{"compound": "Si(100)-(2×1):Cl with one Cl on each dimer atom", "system": "etch step (*Si)2(*SiCl)GeCl + HCl(g) → (*Si)(*SiCl)GeCl2 + *SiH (HCl breaking the Ge-Si back bond; Ge in place of the reacting Si atom), periodic surface cell, 1.18 nm² in area", "method": "transition-state theory on r2SCAN+rVV10", "remark": "this method missed its lab check on barriers; a lower path may exist", "log10 of the rate of crossing the barrier in s⁻¹ (from the gas at 1 Torr, per free site, 25 °C)": -22.6, "log10 of the rate of crossing the barrier in s⁻¹ (from the gas at 1 Torr, per free site, 250 °C)": -11.7, "log10 of the rate of crossing the barrier in s⁻¹ (from the gas at 1 Torr, per free site, 600 °C)": -5.8, "log10 of the rate constant of crossing the barrier in s⁻¹ (from the adsorbed state, 25 °C)": -16.4, "log10 of the rate constant of crossing the barrier in s⁻¹ (from the adsorbed state, 250 °C)": -4.5}
{"compound": "amorphous SiO2 surface with an OH density of 4.1 nm⁻²", "system": "reaction O-SiHMe2* + H2O → O-SiMe2(OH)* + H2 (co-reactant's ligand exchange; following O-H* + SiH2Me2 → O-SiHMe2* + H2; the grafted Si is bonded to one O of the surface), slab model with a 1.45 nm² lateral cell", "method": "transition-state theory on r2SCAN+rVV10", "remark": "this method missed its lab check on barriers; one patch of a glass that a learned potential made", "log10 of the rate of crossing the barrier in s⁻¹ (from the gas at 1 Torr, per free site, 100 °C)": -8.0, "log10 of the rate of crossing the barrier in s⁻¹ (from the gas at 1 Torr, per free site, 200 °C)": -6.2, "log10 of the rate of crossing the barrier in s⁻¹ (from the gas at 1 Torr, per free site, 300 °C)": -5.1, "log10 of the rate of crossing the barrier in s⁻¹ (from the gas at 1 Torr, per free site, 400 °C)": -4.2, "log10 of the rate constant of crossing the barrier in s⁻¹ (from the adsorbed state, 100 °C)": -4.1, "log10 of the rate constant of crossing the barrier in s⁻¹ (from the adsorbed state, 200 °C)": -1.1}